A surface Al atom (bonded to F and 3 N; 1.7 Å below the adsorbate-free surface's top heavy atom) beside reacted SiH2Cl2 (split into ClH2Si (on Al and F) and Cl (on Al)) on AlN(0001), with three F for every four top Al atoms (coverage 1.00 per nm²) was studied in r2SCAN ΔSCF on r2SCAN+rVV10 geometries (remark: its lab check passed, but had no case like this; the slab has an unscreened polarization field; other products may be lower), where its Al 2p3/2 final-state shift vs. the substrate line equals 0.42 eV.